First-principles data

## Y2CuAs2 (P63/mmc)
DFT-HSE06 results
calculated bandgap: 0.0 eV

## Ti4Ru (R-3m)
HSE03 results
calculated bandgap: 0.0 eV

## ErSeO3Cl (Pnma), (010) surface, film thickness 3.5 Å
HSEsol results
remark: doubtful
calculated bandgap: 4.9 eV

## Ta3WC4 (C2/m)
DFT-PBEsol results
calculated bandgap: 0.0 eV

## MoReS4 (Cm), 2D sheet, 1L nanosheet
HSE03 results
calculated bandgap: 0.8 eV

## scandium monogermanide (Pnma), (001) surface, film thickness 8.1 Å
DFT-HSE06 results
calculated bandgap: 0.0 eV

## Rb2PdF6 (Fm-3m), (111) surface, film thickness 14.8 Å
DFT-HSE06 results
calculated bandgap: 4.8 eV

## MgSn2O3 (Pmm2)
HSE06+D3 results
calculated bandgap: 1.3 eV

## dihafnium sulfide (P-3m1), (11-20) surface, film thickness 6.8 Å
DFT-HSE06 results
calculated bandgap: 0.0 eV

## ScMnGe (I4/mmm)
mBEEF results
calculated bandgap: 0.0 eV

## La2NiTiO6 (R-3), (11-20) surface, 11.1 Å film
DFT-HSE06 results
remark: not the ground state
calculated bandgap: 4.0 eV

## TiCu2F8 (P-3m1)
BLYP results
calculated bandgap: 0.0 eV